Compound  Theory  Remark  Thermodynamic energy threshold E_thr at 0 K [eV]
gas-phase dissociative electron attachment e⁻ + MoCp2F → MoCp2⁻ + F  B2GP-PLYP-D3(BJ)//ωB97X-D3(BJ)  not checked against measurements  3.76
the gas-phase ion-pair formation e⁻ + Ga(NEt2)2 → Ga(NEt2)⁺ + NEt2⁻ + e⁻  r²SCAN-D4//ωB97X-D3(BJ)  not checked against measurements  7.57
electron-impact cracking of SiH(NH₂)₃ gas to Si(NH₂)₃⁺ + H + 2e⁻  r²SCAN-D4//ωB97X-D3(BJ)  not checked against measurements  9.29
gas-phase EI fragmentation pathway CrF₃ + e⁻ → CrF₂ + F⁺ + 2e⁻  CCSD(T)//ωB97X-D3(BJ)  not checked against measurements  22.02